{"compound": "monoclinic Si3Ge5", "space_group": "Pm", "system": "+2% biaxial strain in the (010) plane, other dimensions held", "method": "DFT-PBEsol", "average distance from each atom to its closest neighbor [Å]": 2.433, "shortest Si–neighbor distance in the first coordination shell [Å]": 2.392, "longest Si–neighbour distance in the first coordination sphere [Å]": 2.470}
{"compound": "monoclinic W2MoGe2Si4", "space_group": "C2/m", "method": "DFT-r2SCAN", "a-axis lattice constant [Å]": 12.15, "b-axis lattice constant [Å]": 4.592, "unit cell dimension c [Å]": 4.582, "calculated density [g cm⁻³]": 9.533, "average distance from each atom to its closest neighbor [Å]": 2.595, "interaxial angle β in the conventional cell [°]": 100.7}